Simulation summary

At the r2SCAN+rVV10 level, a GeNi₅(100) slab (C2/m) (d_slab = 3.7 Å) shows a magnetic moment of 0.49 Bohr magnetons per atom. According to SevenNet-l3i5 (machine-learned potential), CdSSn₅Te₅ (Cm) has a Debye temperature derived from elastic moduli of 159.9 K. At the SevenNet-l3i5 (machine-learned potential) level, Ag₃Al₄AuO₈ (Imm2) shows an arithmetic mean of the Voigt and Reuss shear moduli of 56.58 GPa, an aggregate Young's modulus Y (VRH) of 151.6 GPa, a Γ-point frequency of the computational cell's topmost phonon branch of 677.0 cm^-1, a ΔH_mix relative to AgAlO₂ (P63/mmc) and AuAlO₂ (P63/mmc) of -5.960 meV/atom, a Poisson's ratio νH in the Hill approximation of 0.340 and a longitudinal acoustic velocity (polycrystalline average) of 5.830 km s⁻¹. According to r²SCAN, the neutral V_Ag defect (site 2 of 4) in Ag₅In₂Sn (Pmmm) (32-atom cell, chemical potentials of the pure elements) has a defect formation enthalpy ΔHf of 0.03 eV. At the r²SCAN level, Cr₅Mn (Cmmm) shows a volume per atom of 11.1 Å³ per atom. According to r²SCAN, Au substituting for Ni in Ru2Ni (Cmcm) (1 in 12) has a unit-cell parameter a of 7.938 Å, a cell parameter along the b axis of 4.532 Å, a unit-cell parameter c of 4.239 Å, an average distance from the dopant site to its 12 nearest neighbors of 2.667 Å and a lattice volume change on a per-atom basis of 1.557 %. At the r2SCAN+D3(BJ)-ATM level, Ca3RuO6 (R-3) shows a maximum spin magnetic moment on a single atom of 1.299 Bohr magnetons. According to GGA-PBEsol, a (101) film of AlY₄Zn (thickness ≈ 10 Å, Sc substituted for the outermost Y) has a mean NN distance of 2.967 Å, an out-of-plane distance between the outermost atoms of 8.615 Å and a nearest-neighbour distance from a substitution site to the rest of the slab of 2.810 Å. According to rVV10, a sheet of WTe₂ (tungsten ditelluride) (P6̄m2) (1L) has a cleaving energy of 0.43 J/m². According to r²SCAN, the neutral P_Ge defect in Cu₂GeP₂SiZr₂ (P4̄m2) (32-atom cell, chemical potentials of the pure elements) (remark: doubtful) has a defect formation enthalpy ΔHf of -0.52 eV. At the r2SCAN+D4+SOC level, the (110) surface of Mg4Ag5Bi (P4/mmm) (4.8 Å film) shows a calculated energy band gap of 0.00 eV. At the GGA-PBEsol level, ullmannite-type IrSbSe (P213) shows a volume per atom of 19.7 Å³ per atom. According to PBEsol+SOC, Ag₄CoSc₅ (P4/mmm) has a magnetic moment of 0.05 Bohr magnetons per atom. According to GGA-PBEsol, CdSTe₃Zn₃ (Amm2) has a S-wave velocity of the polycrystalline material of 1.996 km s⁻¹ and a Debye temperature derived from elastic moduli of 221.6 K. According to HISS, a Cu₃Ni₂Pt(112̄0) slab (P3m1) (d_slab = 6.5 Å) has a N(E) within ~0.2 eV of EF of 0.238 states/eV per atom, a spin polarisation near the Fermi level of -7.96 % and a maximum spin magnetic moment on a single atom of 1.011 Bohr magnetons. At the GGA-PBEsol level, an As₃Ga₅Sb₂(100) slab (I4̄m2) (d_slab = 4.1 Å) shows a conduction band minimum below the vacuum level of 3.98 eV. At the GGA-PBEsol level, a GaPt₃(101) slab (I4/mcm) (d_slab = 6.7 Å) shows a N(E) within ~0.2 eV of EF of 0.869 states/eV per atom. According to HSE, gamma-titanium aluminide has a N(E) within ~0.4 eV of EF of 0.580 states/eV per atom. According to r²SCAN, an As₄Ga₅Sb(100) slab (I4̄) (d_slab = 13.6 Å) has an ionization potential of 4.83 eV. According to HISS, a Fe₈Si(101) slab (I4/mmm) (d_slab = 9.3 Å) has a N(E) within ~0.2 eV of EF of 0.280 states/eV per atom, a spin polarisation near the Fermi level of -10.85 % and a maximum spin magnetic moment on a single atom of 3.184 Bohr magnetons. At the r²SCAN level, the Ag_Rh defect (site 2 of 3) in IrPt₄Rh₅ (P4/mmm) (10% Ag doping) shows a N(E) within ~0.4 eV of EF of 1.346 states/eV per atom. According to BLYP, In3Ga3N5As (Cm) has a N(E) within ~0.4 eV of EF of 0.077 states/eV per atom. According to HISS, the As_P defect (site 5 of 5) in B₂Ga₂InP₅ (R3m) (substituted fraction x = 1/15) has a calculated widest band gap in the vicinity of the Fermi level of 0.806 eV and a calculated gap between the highest occupied and lowest unoccupied levels of 0.806 eV. According to OFR2, Hf2Nb2CN2 (C2) has a N(E) within ~0.4 eV of EF of 0.418 states/eV per atom. At the r²SCAN level, the W_Mo defect (site 1 of 3) in Mo₂STe₃ (P6̄m2) (substituted fraction x = 1/12) shows a calculated gap between the highest occupied and lowest unoccupied levels of 0.000 eV. According to HSE12s, a sheet of AsSe₂ (C2/m) (1L) has a conduction band minimum below the vacuum level of 3.99 eV. At the HSE level, a Co₃FePd₃(010) slab (Imm2) (d_slab = 7.1 Å) shows a N(E) within ~0.2 eV of EF of 0.319 states/eV per atom, a spin polarisation near the Fermi level of -33.32 % and a maximum spin magnetic moment on a single atom of 3.459 Bohr magnetons. At the HSE03 level, a Hf₄Sc₃Zr₄(001) slab (Immm) (d_slab = 17.4 Å) (remark: doubtful: it includes the strain energy of another functional's geometry) shows a γ_surf of 1.95 J/m². According to r²SCAN, a perovskite GaLuO₃(100) slab (Pnma) (d_slab = 11.0 Å) has a conduction band minimum below the vacuum level of 3.36 eV. At the GGA-PBEsol level, a Fe₃Mn₂Ni₂Pd₃(110) slab (P4mm) (d_slab = 5.7 Å) (remark: not the ground state; doubtful) shows a spin polarisation near the Fermi level of -61.93 %. At the r2SCAN+SOC level, a Ca₃Sn(101̄1) slab (P6₃/mmc) (d_slab = 8.2 Å) shows a γ_surf of 0.86 J/m². According to PET-OMAD-S (machine-learned potential), Cd substituting for Ta (site 2 of 2) in 6R-TaS2 (R3m) (1 in 8) (remark: doubtful: it includes the strain energy of another functional's geometry) has a substitutional energy of 3.94 eV.